Q: What does r2SCAN give for CuSnP2 (I-42d)?
A: The Drude plasma frequency is 4.40 eV, the root mean square (RMS) electron velocity on the Fermi surface is 5.29 ×10⁵ m/s, the product of electrical resistivity ρ and carrier mean free path λ is 15.0 ×10⁻¹⁶ Ω m², the smallest principal plasma frequency is 4.28 eV, the ωp,max is 4.64 eV and the product of resistivity and electron mean free path along the most favourable axis is 14.1 ×10⁻¹⁶ Ω m².

Task: estimate the r2SCAN result for rhombohedral GaRhNi2Sc4 (R-3m).
Answer: Drude plasma frequency 2.73 eV, root mean square (RMS) electron velocity on the Fermi surface 3.44 ×10⁵ m/s, product of electrical resistivity ρ and carrier mean free path λ 25.0 ×10⁻¹⁶ Ω m², smallest principal plasma frequency 2.66 eV, ωp,max 2.87 eV and product of resistivity and electron mean free path along the most favourable axis 24.1 ×10⁻¹⁶ Ω m²

Task: estimate the r2SCAN result for tetragonal Ga2IrRh4Ni (P4/mmm).
Answer: Drude plasma frequency 2.91 eV, root mean square (RMS) electron velocity on the Fermi surface 2.67 ×10⁵ m/s, product of electrical resistivity ρ and carrier mean free path λ 18.3 ×10⁻¹⁶ Ω m², smallest principal plasma frequency 2.73 eV, ωp,max 2.99 eV and product of resistivity and electron mean free path along the most favourable axis 16.1 ×10⁻¹⁶ Ω m²

Q: What does r2SCAN give for monoclinic Al8IrRh2 (Cm)?
A: The Drude plasma frequency is 4.21 eV, the root mean square (RMS) electron velocity on the Fermi surface is 5.86 ×10⁵ m/s, the product of electrical resistivity ρ and carrier mean free path λ is 17.6 ×10⁻¹⁶ Ω m², the smallest principal plasma frequency is 2.96 eV, the ωp,max is 5.67 eV and the product of resistivity and electron mean free path along the most favourable axis is 10.5 ×10⁻¹⁶ Ω m².

Q: What does r2SCAN give for cubic Mg6Sb2N (Fm-3m)?
A: The Drude plasma frequency is 3.43 eV, the root mean square (RMS) electron velocity on the Fermi surface is 4.07 ×10⁵ m/s and the product of electrical resistivity ρ and carrier mean free path λ is 20.4 ×10⁻¹⁶ Ω m².

Q: What does r2SCAN give for monoclinic V2KTeO8 (C2/m)?
A: The Drude plasma frequency is 1.41 eV, the root mean square (RMS) electron velocity on the Fermi surface is 2.50 ×10⁵ m/s, the product of electrical resistivity ρ and carrier mean free path λ is 62.0 ×10⁻¹⁶ Ω m², the smallest principal plasma frequency is 0.19 eV, the ωp,max is 2.31 eV and the product of resistivity and electron mean free path along the most favourable axis is 22.9 ×10⁻¹⁶ Ω m².

Q: What does r2SCAN+rVV10 give for monoclinic KTe2I8 (C2/m)?
A: The Drude plasma frequency is 2.86 eV, the root mean square (RMS) electron velocity on the Fermi surface is 12.2 ×10⁵ m/s, the product of electrical resistivity ρ and carrier mean free path λ is 73.3 ×10⁻¹⁶ Ω m², the smallest principal plasma frequency is 0.16 eV, the ωp,max is 4.96 eV and the product of resistivity and electron mean free path along the most favourable axis is 24.5 ×10⁻¹⁶ Ω m².

Task: estimate the r2SCAN result for tetragonal Zn4NbZr5 (P4/mmm).
Answer: Drude plasma frequency 3.34 eV, root mean square (RMS) electron velocity on the Fermi surface 3.45 ×10⁵ m/s, product of electrical resistivity ρ and carrier mean free path λ 16.1 ×10⁻¹⁶ Ω m², smallest principal plasma frequency 2.03 eV, ωp,max 3.83 eV and product of resistivity and electron mean free path along the most favourable axis 12.6 ×10⁻¹⁶ Ω m²

Task: estimate the r2SCAN result for orthorhombic Ni2SrB2 (Cmcm).
Answer: Drude plasma frequency 2.21 eV, root mean square (RMS) electron velocity on the Fermi surface 2.91 ×10⁵ m/s, product of electrical resistivity ρ and carrier mean free path λ 31.3 ×10⁻¹⁶ Ω m², smallest principal plasma frequency 0.93 eV, ωp,max 2.82 eV and product of resistivity and electron mean free path along the most favourable axis 20.1 ×10⁻¹⁶ Ω m²

Q: What does r2SCAN give for orthorhombic PtPd3Sr4 (Pmm2)?
A: The Drude plasma frequency is 1.67 eV, the root mean square (RMS) electron velocity on the Fermi surface is 3.61 ×10⁵ m/s, the product of electrical resistivity ρ and carrier mean free path λ is 75.6 ×10⁻¹⁶ Ω m², the smallest principal plasma frequency is 1.38 eV, the ωp,max is 2.00 eV and the product of resistivity and electron mean free path along the most favourable axis is 51.4 ×10⁻¹⁶ Ω m².

Task: estimate the r2SCAN result for tetragonal Cu6Sr2P5 (I4/mmm).
Answer: Drude plasma frequency 3.05 eV, root mean square (RMS) electron velocity on the Fermi surface 5.48 ×10⁵ m/s, product of electrical resistivity ρ and carrier mean free path λ 30.6 ×10⁻¹⁶ Ω m², smallest principal plasma frequency 2.61 eV, ωp,max 3.25 eV and product of resistivity and electron mean free path along the most favourable axis 27.3 ×10⁻¹⁶ Ω m²

Task: estimate the r2SCAN result for cubic Hg4Ni (Im-3m).
Answer: Drude plasma frequency 3.85 eV, root mean square (RMS) electron velocity on the Fermi surface 7.29 ×10⁵ m/s and product of electrical resistivity ρ and carrier mean free path λ 25.0 ×10⁻¹⁶ Ω m²